Simulation summary

Calculations on InIrS (Pmn21) with r²SCAN shifted to the HSE06 gap yield a real part of the refractive index for E ∥ a at 589 nm of 4.00, a RI at 589 nm (along b) of 4.84 and a n (E ∥ c, λ = 589 nm) of 4.81.
With r²SCAN+U shifted to the HSE06 gap, we obtain for F5 Fe1 Y1 (C2/c) a RI at 589 nm (along b) of 1.48, a refractive index (589 nm, 7° from c) of 1.48 and a n(589 nm) nearly ⊥ bc of 1.49.
Calculations on Mn3Cr2Ti(PO4)6 (P1) with r²SCAN+U shifted to the HSE06 gap yield a refractive index at 589 nm for light polarized at 52° to a of 1.84, a refractive index at 589 nm nearly normal to the ac plane of 1.90 and a refractive index (589 nm, 24° from c) of 1.96.
Calculations on C14H34N4O4 (P-1) with r²SCAN+rVV10 shifted to the HSE06 gap yield a refractive index (589 nm, 41° from c) of 1.55, a refractive index at 589 nm for light polarized at 27° to a of 1.62 and a n(589 nm) at 55° from the b axis of 1.63.
Calculations on As2 Sb1 Sr3 (P$\bar{6}$2m) with r²SCAN+rVV10 shifted to the HSE06 gap yield a refractive index for 589 nm light polarised normal to the c axis of 2.84 and a n (E ∥ c, λ = 589 nm) of 3.93.
Calculations on Br3 Cl4 Cs1 W3 (P$\bar{3}$1c) with r²SCAN+U+rVV10 shifted to the HSE06 gap yield a refractive index for 589 nm light polarised normal to the c axis of 2.30 and a n (E ∥ c, λ = 589 nm) of 2.27.
With r²SCAN shifted to the HSE06 gap, we obtain for Au1 In1 S3 Sn1 (Cmcm) a real part of the refractive index for E ∥ a at 589 nm of 4.06, a RI at 589 nm (along b) of 4.02 and a n (E ∥ c, λ = 589 nm) of 3.90.
Calculations on Se4 Sn1 Zr1 (Cmc2$_1$) with r²SCAN+rVV10 shifted to the HSE06 gap yield a real part of the refractive index for E ∥ a at 589 nm of 3.73, a RI at 589 nm (along b) of 3.12 and a n (E ∥ c, λ = 589 nm) of 3.75.
With r²SCAN+U shifted to the HSE06 gap, we obtain for Mg1 O10 P2 V2 (C2/m) a RI at 589 nm (along b) of 1.72, a refractive index at 589 nm for light polarized at 21° to a of 1.74 and a refractive index (589 nm, 26° from c) of 1.85.
With r²SCAN+rVV10 shifted to the HSE06 gap, we obtain for C$_6$H$_5$N$_3$O$_3$ (P2$_1$/c) a refractive index (589 nm, 49° from c) of 1.54, a refractive index at 589 nm for light polarized at 34° to a of 1.76 and a RI at 589 nm (along b) of 2.00.
Calculations on PbCo3(P2O7)2 (P21/c) with r²SCAN+U shifted to the HSE06 gap yield a RI at 589 nm (along b) of 1.78, a refractive index at 589 nm for light polarized at 38° to a of 1.78 and a refractive index (589 nm, 16° from c) of 1.81.
With r²SCAN shifted to the HSE06 gap, we obtain for KBi3O4Cl2 (Amm2) a real part of the refractive index for E ∥ a at 589 nm of 2.23, a RI at 589 nm (along b) of 2.24 and a n (E ∥ c, λ = 589 nm) of 2.09.
With r²SCAN shifted to the HSE06 gap, we obtain for Cu2 F6 Pb1 (C2/m) a refractive index at 589 nm for light polarized at 25° to a of 1.57, a refractive index (589 nm, 29° from c) of 1.62 and a RI at 589 nm (along b) of 1.64.
Calculations on F4 Fr5 H1 (I4/m) with r²SCAN+rVV10 shifted to the HSE06 gap yield a refractive index for 589 nm light polarised normal to the c axis of 1.68 and a n (E ∥ c, λ = 589 nm) of 1.69.
Calculations on Am1 B6 Ba2 O12 (R$\bar{3}$) with r²SCAN shifted to the HSE06 gap yield a refractive index for 589 nm light polarised normal to the c axis of 1.83 and a n (E ∥ c, λ = 589 nm) of 1.78.
Calculations on Ba1 Cu2 Te2 (Pnma) with r²SCAN+rVV10 shifted to the HSE06 gap yield a real part of the refractive index for E ∥ a at 589 nm of 3.62, a RI at 589 nm (along b) of 3.44 and a n (E ∥ c, λ = 589 nm) of 3.91.
Calculations on H1 K1 Mn1 O10 P3 (C2/c) with r²SCAN+U shifted to the HSE06 gap yield a n(589 nm) nearly ⊥ bc of 1.55, a RI at 589 nm (along b) of 1.66 and a refractive index (589 nm, 6° from c) of 1.69.
With r²SCAN+U+rVV10 shifted to the HSE06 gap, we obtain for I4 Mn1 Sn1 (C2/m) a n(589 nm) nearly ⊥ bc of 2.52, a RI at 589 nm (along b) of 2.65 and a refractive index (589 nm, 8° from c) of 2.74.
With r²SCAN shifted to the HSE06 gap, we obtain for Cd1 Cs1 Rb1 Sn1 (P2$_1$/m) a refractive index (589 nm, 32° from c) of 2.90, a RI at 589 nm (along b) of 3.71 and a refractive index at 589 nm for light polarized at 49° to a of 4.48.
With r²SCAN shifted to the HSE06 gap, we obtain for Cs4 Mg2 Pb1 Sn1 (Amm2) a real part of the refractive index for E ∥ a at 589 nm of 2.93, a RI at 589 nm (along b) of 2.30 and a n (E ∥ c, λ = 589 nm) of 3.50.
Calculations on C$_{30}$H$_{24}$N$_4$ (P$\bar{1}$) with r²SCAN+rVV10 shifted to the HSE06 gap yield a n(589 nm) at 23° from the b axis of 1.71, a refractive index (589 nm, 16° from c) of 2.04 and a refractive index at 589 nm for light polarized at 41° to a of 2.46.
Calculations on H4 K1 O5 Sb1 (P$\bar{1}$) with r²SCAN shifted to the HSE06 gap yield a n(589 nm) nearly ⊥ bc of 1.63, a n(589 nm) at 19° from the b axis of 1.64 and a refractive index (589 nm, 12° from c) of 1.65.
Calculations on Ag1 Au1 Ga2 S4 (I$\bar{4}$) with r²SCAN shifted to the HSE06 gap yield a refractive index for 589 nm light polarised normal to the c axis of 2.92 and a n (E ∥ c, λ = 589 nm) of 2.73.
With r²SCAN+rVV10 shifted to the HSE06 gap, we obtain for Tl3Pb2TaS6 (C2/m) a n (E ∥ c, λ = 589 nm) of 4.27, a RI at 589 nm (along b) of 4.59 and a n(589 nm) for E ⊥ bc of 4.72.